At the SevenNet-l3i5 (machine-learned potential) level, the (110) surface of beta-lead(IV) oxide in P42/mnm, tetragonal (film 3.5 angstroms in thickness) shows a surface energy of 0.9 J/m².
According to r2SCAN, the (001) surface of Au5Ag6Sn in Immm, orthorhombic (film 18.4 angstroms in thickness) has a surface energy of 1.1 J/m².
According to BLYP, the (010) surface of BiInSe3 in Pnma, orthorhombic (film 8.2 angstroms in thickness) (remark: doubtful: it includes the strain energy of another functional's geometry) has a surface energy of 0.1 J/m².
According to r2SCAN, the (001) surface of FeCo2Al8 in Immm, orthorhombic (film 15.9 angstroms in thickness) (remark: not the ground state; doubtful: it includes the strain energy of another functional's geometry) has a surface energy of 1.9 J/m².
According to PET-MAD-S 1.6 (machine-learned potential), the (010) surface of MoIr5 in C2/m (7.7 Å film) has a surface energy of 3.2 J/m².
At the HSE06 level, the (100) surface of Hf2WIrO8 in Cmm2, orthorhombic (film 10.2 angstroms in thickness) (remark: doubtful: it includes the strain energy of another functional's geometry) shows a surface energy of 1.9 J/m².
According to PBEsol, the (11-20) surface of Cr2GaC in R3m (7.1 Å film) has a surface energy of 2.7 J/m².
At the r2SCAN level, the (0001) surface of Pt3Pd in P63/mmc, hexagonal (film 7.0 angstroms in thickness) shows a surface energy of 1.5 J/m².
At the PET-OMAD-S (machine-learned potential) level, the (100) surface of GeSc2Te4 in I-4m2, tetragonal (film 5.8 angstroms in thickness) shows a surface energy of 0.2 J/m².
According to PET-MAD-S 1.6 (machine-learned potential), the (10-11) surface of MgSnP in R-3m (7.6 Å film) has a surface energy of 0.7 J/m².
According to r²SCAN+rVV10, the (11-20) surface of V3Ru3Ga2 in R3m, rhombohedral (film 10.5 angstroms in thickness) (remark: doubtful: it includes the strain energy of another functional's geometry) has a surface energy of 2.8 J/m².
According to HSE06, the (010) surface of Hf3ZrC2N2 in C2/m, monoclinic (film 6.5 angstroms in thickness) (remark: doubtful: it includes the strain energy of another functional's geometry) has a surface energy of 3.4 J/m².